Computed values

1. amorphous Al2O3 with 7.2 OH per nm², reaction O-H* + Ru(EtCp)2 → O-Ru(EtCp)* + EtCpH (Ru(EtCp)2 = bis(ethylcyclopentadienyl)ruthenium) at a full inhibitor layer of acetylacetone (enol) (bound by Hacac + OH* → C5H7O2* + H2O; 3.6 per nm²), 1.11 nm² cell: rev-vdW-DF2//r²SCAN+rVV10 (remark: not checked against measurements; crowded by its periodic images; from a constrained structure, not a true saddle; one patch of a glass that a learned potential made; the slab has a lower form) activation barrier relative to the adsorbed state 4.70 eV
2. 2×1-reconstructed Si(100) with both atoms of each dimer terminated by one H apiece, reaction Si-H* + Si3H8 → Si-SiH2(SiH3)* + SiH4, surface cell area 1.18 nm²: ωB97M-V//r²SCAN+rVV10 (remark: r2SCAN+rVV10 missed its lab check on barriers) activation barrier relative to the adsorbed state 2.60 eV, ΔE‡ relative to the separated reactants 1.98 eV